The reaction Nb-O + CH3OH → Nb-OCH3 + H-O of one molecule with one Nb-O bond in Nb2O5 with an amorphous structure (at one 3.39 Å bond picked for a low transition state, with the attacked Nb bonded to 5 O, and the leaving O to 2 Nb at angles of 113° and 134° to the bond, in the product) was studied in r2SCAN+rVV10 (remark: a learned potential made the glass; other bonds change too; the attacked bond doesn't fully break), where its r(Nb_attacked–O_leaving) equals 3.49 Å, its r(Nb_attacked–O_molecule) equals 2.07 Å, its distance of the transferred hydrogen atom from the molecule's oxygen atom equals 2.99 Å and its O(leaving)–H(transferred) distance equals 0.98 Å.